Calculated properties

the reaction SiH3N(CH3)2* → N(CH3)2* + SiH3* on Si-terminated TaSi2(10-12) precovered with 7.9 CH3 per nm², 1.53 nm² cell by harmonic transition-state theory on optB88-vdW//rev-vdW-DF2 (remark: the same calculation in rev-vdW-DF2 missed its lab check on clean surfaces' barriers; the surface itself rearranges; an adsorbed state may be short-lived; it may split as it lands; the layer has a lower arrangement that the search missed; the saddle has no imaginary mode on a rigid slab; the layer rearranges into a higher form than its reference, and a lower one may exist; may be too fast, as any rise to the separated fragments isn't counted) → base-10 logarithm of the forward reaction rate constant in s⁻¹ at 200 °C -7.0, base-10 logarithm of the forward reaction rate constant in s⁻¹ at 300 °C -4.1, base-10 logarithm of the forward reaction rate constant in s⁻¹ at 400 °C -2.1